First-principles data

Crystal  Space group  System  Theory  Remark  Result
a-HfO2 (6.7 OH/nm²)  -  reaction O-H* + MoCl5 → O-MoCl4* + HCl at a full inhibitor layer of aniline (bound by aniline + OH* → C6H6N* + H2O; 4.2 per nm²), less one molecule per cell,, 1.19 nm² of surface per supercell  optB88-vdW//r2SCAN+rVV10  not checked against measurements; one patch of a glass that a learned potential made  ETS relative to the separated reactants -0.79 eV; ETS − EIS, with the adsorbed state as initial state (IS) 0.79 eV; change in transition-state energy on inhibition, inhibited minus uninhibited, most favourable site on each surface 1.09 eV
interstitial H in amorphous InGaZnO4 of low density (5.24 g/cm³)  -  168-atom sample no. 2  HSE06 hybrid DFT  a learned potential made the glass; not checked against measurements; the RPA puts such levels lower in energy  depth of the (+1/-1) level below the conduction band edge with each charge state at its most stable site and only the hydride counted at -1 -0.71 eV; trap depth below EC of the (+1/-1) level, with the energetically preferred site taken for each charge -0.40 eV
reaction AlI* → Al* + I* on Al/Ni-terminated NiAl(110) precovered with 3.2 I per nm²  -  slab area 0.94 × 10⁻¹⁴ cm² per cell  harmonic transition-state theory on rev-vdW-DF2  this method missed its lab check on clean surfaces' barriers; the barrier may be too high, as the path starts above the reactants' lowest state; an earlier saddle may be higher  log10 of the forward rate constant in s⁻¹ at 200 °C -0.6; log10 of the forward rate constant in s⁻¹ at 300 °C 1.8; log10 of the forward rate constant in s⁻¹ at 400 °C 3.5; 300 °C reverse rate constant per site at unit coverages, log10(k/s⁻¹) 6.4
amorphous InZnO_x (In/Zn = 1/3)  -  O atom (bonded to 2 In and 2 Zn at 1.90 to 2.19 Å), no defects, quench #2  LAK on r2SCAN geometries  such values missed their lab check; a learned potential made the glass  ¹⁷O quadrupole coupling constant (C_Q) 2.45 MHz
amorphous In-Ga-Zn oxide (In:Ga:Zn = 5:1:3)  -  O atom (bonded to 2 In and 2 Zn; 3.08 Å from the defect) at interstitial H (charge -1; as H on metal; nearest metals In at 1.8 Å, In at 2.1 Å, Zn at 2.3 Å, In at 3.2 Å and In at 3.3 Å)  r2SCAN meta-GGA  not checked against measurements; a learned potential made the glass; usually not the lowest form at this charge; includes a lasting rearrangement of the glass; without the cell's charged background, about 0.2 eV higher per unit of positive charge; with the core hole its sign may differ  initial-state O 1s binding energy relative to the average for oxygen in the defect-free film -0.15 eV; O 1s binding energy shift in the initial-state approximation, relative to the same atom without the defect 0.06 eV
gas-phase reaction FeCpMe(CO)2 → FeMe(CO)2 + Cp  -  -  a collision-limit estimate on r2SCAN-D4//PBE0-D3(BJ)  not checked against measurements; a ground state's spin is unsure  upper bound on log10(k∞/s⁻¹) at 200 °C -20.3; upper bound on log10(k∞/s⁻¹) at 300 °C -12.8; upper bound on log10(k∞/s⁻¹) at 400 °C -7.5
MoSi2  I4/mmm, no. 139  point defect Mo_i  PBEsol + dilute-defect thermodynamics  not checked against measurements; a host atom left its site as it relaxed; may not be converged with the cell's size  low-T effective defect formation energy, E_f^eff, for the on-stoichiometry crystal 8.80 eV
W  Im-3m, no. 229  H bound to a monovacancy  RPBE on rescaled r2SCAN geometries  not checked against measurements; it has a very soft mode at the vacancy, so its vibrations are rough  base-10 logarithm of the number of vacancies per host atom needed to bind half of the hydrogen atoms at 100 °C -18.4; base-10 logarithm of the number of vacancies per host atom needed to bind half of the hydrogen atoms at 400 °C -10.6; base-10 logarithm of the number of vacancies per host atom needed to bind half of the hydrogen atoms at 800 °C -7.1
XeF2 adsorbed on hydroxylated m-ZrO2(-111), 4.5 bridging OH nm⁻²  -  coverage 0.75 × 10¹⁴ cm⁻², molecular state  ωB97M-V//r2SCAN+rVV10  not checked against measurements; at best metastable, as a reacted form is lower in r2SCAN+rVV10  E_slab+ads − E_slab − E_ads,free -0.85 eV
a-SiO2 (4.1 OH/nm²)  -  reaction [C2H3O2]* + MoCl5 → Cl* + [C2H3O2]MoCl4 at a full inhibitor layer of acetic acid (bound by AcOH + OH* → C2H3O2* + H2O; 3.4 per nm²), less one molecule per cell,, 1.45 nm² of surface per supercell  r2SCAN+rVV10  an unconfirmed saddle; one patch of a glass that a learned potential made; the slab has a lower form  TS bond length of the reacting Mo–O pair 2.36 angstrom; TS bond length of the reacting Cl–Si pair 2.44 angstrom; TS bond length of the reacting Mo–Cl pair 2.57 angstrom; TS bond length of the reacting O–Si pair 1.88 angstrom
silicon (space group Fd-3m) with a substitutional gallium concentration of 1.5×10²¹ atoms/cm³ (3.12 at.%)  -  periodic dopants in charge state q = 0, undoped lattice parameters from r2SCAN, w/o SOC  r2SCAN meta-GGA  not checked against measurements  change in VBM energy due to doping, with the host atom cores as reference 0.214 eV; Bloch spectral weight of the VB edge 93 %; gallium character of the valence band edge 8.3 %; CBM energy of the doped crystal relative to the pristine CBM, after alignment at the host cores 0.115 eV; remaining spectral weight at the bottom of the conduction band 98 %; projection of the CBM state onto Ga 3.0 %
ZnTe  F-43m, no. 216  point defect Ge_Zn  HSE06 hybrid DFT  a charge may not be stable; a further charge may be stable  lowest stable defect charge state -2 e
amorphous Ga-Zn oxide (Ga:Zn = 2:1)  -  O atom (bonded to 1 Ga and 2 Zn at 1.82 to 1.94 Å), defect-free, quenched sample 2  HSE06 on r2SCAN geometries  such values missed their lab check; a learned potential made the glass  ¹⁷O quadrupole coupling constant (C_Q) 5.57 MHz
amorphous MoO3 with 4.1 OH/nm² (model of the native oxide on Mo)  -  reaction Ru(dmpd)2 → C14H21Ru* + H* (by C-H scission; Ru(dmpd)2 = bis(2,4-dimethylpentadienyl)ruthenium), 1.46 nm² of surface per supercell  rev-vdW-DF2//r2SCAN+rVV10  not checked against measurements; one patch of a glass that a learned potential made  reaction energy from the separated reactants to the adsorbed products 0.06 eV
Ta segregant at the O-terminated Mo(110)/SiO2(0001) coincidence interface (SiO2 as α-quartz)  -  substitution at the most compressed Mo site, coverage one solute per 1.19 nm², 17 and 6 surface cells matched, relative rotation 4.7°, SiO2 strained -0.9% and -4.3%  r2SCAN meta-GGA  not checked against measurements; an idealized interface, with no sites tried inside the SiO2; the partner has distorted  solute segregation energy, referenced to a substitutional site in bulk Mo (negative values favour segregation) -0.37 eV
CsCl-type NiAl(110) / about 5 Å of melt-quenched TaN / CsCl-type NiAl(110) junction  -  3 small samples computed, value for the lowest in energy, bottom layer written first and top layer last, close-packed atomic rows parallel  DFT (PBEsol)  the same calculation in r2SCAN missed its lab check; a learned potential made the glass; the film has reacted with the leads  W_sep,rigid at the weakest cut 2.96 J m⁻²; W_sep (relaxed) at the weakest rigid cut 2.19 J m⁻²; rigid work of separation (between the lower NiAl and the TaN) 2.96 J/m²; rigid work of separation (between the TaN and the upper NiAl) 3.39 J/m²
C vacancy near the interface of SiO2 on 4H-SiC(11-20)  -  on the 4H-SiC side, 3.8 Å from interface 1, site with 4 Si nearest neighbors  HISS  one site in one model; the same calculation in HSE06 missed its lab check  Hubbard U of the defect level, U_eff, with q = +1 as the middle charge state 0.18 eV; Hubbard U of the defect level, U_eff, with q = 0 as the middle charge state 1.26 eV; Hubbard U of the defect level, U_eff, with q = -1 as the middle charge state -0.01 eV
Pb2ZrTiO6  R3m  W on Pb's site, on the 3a site with 9 O neighbours at a mean 2.77 Å  r2SCAN with HSE06 band edges  spin-orbit coupling matters here, and is left out; less sure for a partly filled d or f shell; a charge may not be stable; the host's gap is unsure  (4+/3+) defect level above the top of the valence band 2.36 eV; (4+/3+) defect level below the bottom of the conduction band 1.52 eV; (3+/2+) defect level above the top of the valence band 2.53 eV; (3+/2+) defect level below the bottom of the conduction band 1.35 eV
Pt  Fm-3m, no. 225  substitutional Ta on the Pt site at the (111) intrinsic stacking fault  r2SCAN meta-GGA  -  net atomic charge of Ta from Bader analysis, site nearest the fault plane 1.92 e; nearest-neighbour distance of Ta at the site closest to the fault plane 2.758 angstrom; Bader charge on Ta in the bulk-like region far from the fault 1.92 e; dNN(Ta) far from the fault 2.75 angstrom; relaxation volume far from the fault 1.5 Å3
gas-phase reaction e + ZrF4 → ZrF3 + F⁺ + 2e  -  -  CCSD(T)//ωB97X-D3(BJ)  not checked against measurements  thermochemical threshold Eth(0 K) 24.08 eV
gaseous GaCl2Br  -  name: bromodichlorogallium  PBE0-D3(BJ)//ωB97X-D3(BJ)  not checked against measurements  adiabatic ionisation potential (AIP) 10.68 eV; vertical electron affinity (VEA) 0.66 eV; adiabatic EA 1.98 eV; negative-ion vertical detachment energy 3.20 eV
zincblende GaAs  -  point defect C_As, q = -1, point group Td  r2SCAN meta-GGA  -  average C–Ga bond length (4 bonds of the defect C, 64-site supercell, single k-point) 2.056 angstrom; total magnetic moment (spin contribution) 0 Bohr magnetons
gaseous Zr(OH)⁺  -  triplet, cation of: hydroxozirconium  ωB97X-D3(BJ)  -  mode 1 harmonic frequency (4 modes sorted low to high) 450 cm-1; mode 2 harmonic frequency (4 modes sorted low to high) 460 cm-1; mode 3 harmonic frequency (4 modes sorted low to high) 824 cm-1; mode 4 harmonic frequency (4 modes sorted low to high) 3870 cm-1
polar orthorhombic (Pca21) HfO2 with La on 3.12% of the cation sites and F on 1.56% of the anion sites  -  zero stress, single Hf31LaO63F SQS, single domain, axis 1 ∥ long axis, axis 3 ∥ P (fluorite reference)  r2SCAN meta-GGA  not checked against measurements  piezoelectric strain constant d33 -1.8 pm/V; piezoelectric strain constant d31 -3.8 pm/V; piezoelectric strain constant d32 -1.5 pm/V; piezoelectric strain constant d15 -3.1 pm/V; piezoelectric strain constant d24 6.6 pm/V; effective d33,f of a film clamped by its substrate, along c -3.36 pm/V
t-ZrO2:Gd (P42/nmc) with 6.25% Gd on the cation sublattice and 1.56% charge-compensating V_O on the O sublattice  -  unstressed, disorder represented by a single Zr30Gd2O63 quasirandom cell  r2SCAN+rVV10  -  density ρ 6.230 g/cm³; ω_eff of the polar phonons 224 cm-1
gas-phase dissociative electron attachment e⁻ + NbEtF4 → NbF4⁻ + C2H5  -  -  PBE0-D3(BJ)//ωB97X-D3(BJ)  not checked against measurements  thermochemical threshold Eth(0 K) 0.77 eV
one hydrogen atom introduced into the amorphous W2N structure  -  mean across simulation boxes, uncorrected for zero-point motion  r2SCAN meta-GGA  not checked against measurements; the glass itself settled at a site, which makes this unsure; for H in metallic glasses such barriers are mostly above the measured ones; a learned potential made the glass  energy barrier to diffusion E_diff 1.11 eV
fluorinated bixbyite In2O3(111), with 3.4 F per nm²  -  ligand transfer F* + HI → I* + HF, which hands I to a top In atom (originally bonded to 3 O and 3 F), 1.78 nm² cell  r2SCAN+rVV10  not checked against measurements  E_ads before reaction (negative = bound) -0.32 eV; net reaction energy including product desorption, relative to the separated reactants -0.63 eV; energy of the adsorbed products relative to the separated reactants, before desorption -1.75 eV; desorption energy of the volatile product 1.12 eV
clean Cu(111)  -  O atom (bonded to S, and to 2 Cu of the surface) of intact adsorbed SO2, adsorbate coverage of 1.14 per nm²  PBEsol ΔSCF on r2SCAN+rVV10 geometries  -  O 1s core-level binding energy relative to EF (calibrated against one experimental peak) 530.50 eV
a-Si3N4 with an areal density of 4.3 per nm² for NH2 and 4.3 per nm² for NH  -  reaction N-H* + AlHMe2 → N-AlHMe* + CH4 (AlHMe2 = hydridodimethylaluminium), surface cell area 1.16 nm², p = 10 Pa  transition-state theory on rev-vdW-DF2//r2SCAN+rVV10  this method missed its lab check on sticking probabilities; a higher saddle may lie on the way; its edge-sharing tetrahedra may be unusually reactive; one patch of a glass that a learned potential made; the slab has a lower form; with estimated vibrations  lg(k/s⁻¹) for the reaction starting from the adsorbed state, 250 °C 3.0
V-substituted Hf0.5Zr0.5O2 in the antipolar orthorhombic Pbca structure with 12.5% dopant and 3.12% compensating vacancies, both on the cation sublattice  -  unstressed, disorder represented by a single Zr14Hf13V4O64 quasirandom cell  r2SCAN meta-GGA  not checked against measurements  energy difference from the polar Pca2_1 phase, E − E(Pca2_1) 39.8 meV per formula unit
gaseous Co(NH2)(chd)⁻  -  quartet, anion of: amido(1,3-cyclohexadiene)cobalt  ωB97M-V//ωB97X-D3(BJ)  the doublet is spin-contaminated, so the true gap may differ much; a ground state's spin is unsure  electronic energy of the doublet relative to the quartet 0.01 eV